{"formula": "Si", "case": "tungsten on a lattice site (W(Si)), q = -1, S = 1/2, near-D2d symmetry", "xc": "PBEsol on HSE06 geometries", "net spin on all the Si atoms [electrons]": 0.28, "net spin on all the W atoms [electrons]": 0.72}